Computed values

Task: estimate the HSE06 on r²SCAN geometries result for a Ga atom (bonded to 5 O; 2.55 Å from the defect) at an O vacancy holding two H (charge +2; as one H on metal and a hydroxyl; the missing O was bonded to 3 Ga; nearest metals Ga at 2.0 Å, Ga at 2.1 Å, Ga at 2.3 Å, Ga at 2.8 Å and Ga at 3.1 Å) in non-crystalline In-Ga oxide of metal composition In:Ga = 1:2 (remark: such values missed their lab check; a learned potential made the glass).
Answer: ⁷¹Ga quadrupole coupling constant (C_Q) 9.0 MHz

Q: What does LAK on r²SCAN geometries give for a Ga atom (bonded to 4 O; 3.02 Å from the defect) at interstitial H (charge +1; as a hydroxyl; nearest metals Ga at 2.4 Å, Ga at 2.4 Å, Ga at 2.8 Å, Ga at 3.0 Å and Ga at 3.1 Å) in non-crystalline Ga-Zn oxide of metal composition Ga:Zn = 5:1 (remark: such values missed their lab check; a learned potential made the glass; the sign means little, as η is near 1)?
A: The ⁷¹Ga quadrupole coupling constant (C_Q) is 18.1 MHz.

Task: estimate the r²SCAN with semicore states result for a Ga atom (bonded to 5 O at 1.86 to 2.01 Å) in non-crystalline Ga-Zn oxide of metal composition Ga:Zn = 1:5 (defect-free, quenched sample 6) (remark: such values missed their lab check; a learned potential made the glass).
Answer: ⁷¹Ga quadrupole coupling constant (C_Q) 3.4 MHz

Task: estimate the HSE06 on r²SCAN geometries result for a Ga atom (bonded to 4 O; 3.80 Å from the defect) at interstitial H (charge -1; as H on metal; nearest metals Ga at 1.5 Å, Ga at 2.6 Å, Ga at 3.4 Å, Ga at 3.4 Å and Ga at 3.5 Å) in amorphous Ga₂O₃ (a-Ga₂O₃) (remark: such values missed their lab check; a learned potential made the glass; usually not the lowest form at this charge).
Answer: ⁷¹Ga quadrupole coupling constant (C_Q) 10.8 MHz